Crystal	Symmetry	Theory	Mean density of states in a window of roughly ±0.2 eV centred on E_F [states/eV per atom]	Mean Fermi velocity ⟨v_F⟩ [10⁵ m/s]
tetragonal ZnAg2Sc	P4mm	r²SCAN+D3(BJ)	0.567	4.392